{"compound": "PmScS3", "space_group": "Pnma, #62", "method": "r2SCAN", "nearest-neighbour Sc–S distance [angstrom]": 2.55, "nearest-neighbour Pm–S distance [angstrom]": 2.80}
{"compound": "ordered Ta0.5Nb0.5SiAs", "space_group": "P4mm, #99", "method": "r2SCAN", "Si–Si nearest-neighbor distance [angstrom]": 2.48, "nearest-neighbour Ta–Si distance [angstrom]": 2.66, "nearest-neighbour Nb–Si distance [angstrom]": 2.67, "nearest-neighbour Nb–As distance [angstrom]": 2.69, "nearest-neighbour Ta–As distance [angstrom]": 2.69}
{"compound": "Ce2Rh6H", "space_group": "Fm-3m, #225", "method": "r2SCAN", "nearest-neighbour Rh–H distance [angstrom]": 2.04, "nearest-neighbour Ce–Rh distance [angstrom]": 2.87}
{"compound": "CePu2Br8", "space_group": "Cm, #8", "method": "r2SCAN+U", "nearest-neighbour Ce–Br distance [angstrom]": 2.96, "nearest-neighbour Pu–Br distance [angstrom]": 2.99}
{"compound": "Tl5US5", "space_group": "C2/m, #12", "method": "r2SCAN+rVV10", "nearest-neighbour U–S distance [angstrom]": 2.54, "nearest-neighbour Tl–S distance [angstrom]": 2.92}
{"compound": "YAg2AsSe4", "space_group": "P2/m", "method": "r2SCAN", "nearest-neighbour As–Se distance [angstrom]": 2.75, "nearest-neighbour Ag–Se distance [angstrom]": 2.83, "nearest-neighbour Y–Se distance [angstrom]": 2.84}
{"compound": "Rb2PbU3S8", "space_group": "R3m, #160", "method": "r2SCAN+rVV10", "nearest-neighbour U–S distance [angstrom]": 2.63, "nearest-neighbour Pb–S distance [angstrom]": 2.71, "nearest-neighbour Rb–S distance [angstrom]": 3.14}
{"compound": "RbTlPuCl6", "space_group": "P-31c, #163", "method": "r2SCAN+rVV10", "nearest-neighbour Pu–Cl distance [angstrom]": 2.60, "nearest-neighbour Tl–Cl distance [angstrom]": 3.17, "nearest-neighbour Rb–Cl distance [angstrom]": 3.28}